| compound | space group | system | theory | remark | result |
|---|---|---|---|---|---|
| AlBN2 | Pmc21 | at p = 4 GPa | HSE06 | - | theoretical VBM–CBM gap 5.6 eV |
| VMnGa | I4mm | - | LDA | without LO-TO splitting | highest phonon wavenumber at q = 0 (without LO–TO splitting) 355 cm-1 |
| Y3AsBi2 | P-3m1 | - | HSE06 | - | enthalpy of formation -1.3 eV atom⁻¹ |
| In3Ga2As4Bi | R3m | - | r2SCAN | without LO-TO splitting | highest phonon wavenumber at q = 0 (without LO–TO splitting) 242 cm-1 |
| CaMg3Zn | I4mm | - | PBEsol | - | mean atomic volume 24 Å³ per atom |
| CuSbTe | Pmn21 | - | r2SCAN | - | mass density 7.170 g/cm3; average nearest-neighbour interatomic distance 2.680 Å; cell parameter a 4.041 Å; unit cell dimension b 5.367 Å; unit-cell edge length c 6.683 Å; mean Cu-site bond distance (CN = 6) 2.697 Å |
| Ta2Hf2GeSi | P4mm | - | HSE06 | - | DOS near EF (about ±0.2 eV) 0.468 states/eV per atom |
| MgZn3Te4 | P-43m | +3% biaxial strain in the (110) plane, other dimensions held | r2SCAN | - | average nearest-neighbour interatomic distance 2.716 Å; min. Mg–1NN distance 2.810 Å; distance from Mg to its farthest first-shell neighbor 2.829 Å |
| YSc4GaN6 | Pmmm | - | PBEsol | - | θD from the mean sound velocity 754.5 K |
| SnGe2SeTe2 | P3m1 | - | HSE06 | doubtful: it includes the strain energy of another functional's geometry | enthalpy of formation -0.2 eV atom⁻¹ |
| CdMg2Zn2S2Te3 | Cm | - | LDA | - | theoretical VBM–CBM gap 1.0 eV |
| Tl2Ga2AlAs5 | R3m | keeping the Tl2Ga2AlSb5 lattice | PBEsol | - | frequency of the lowest Γ-point optical mode (negative values denote imaginary frequencies) 26.15 cm-1 |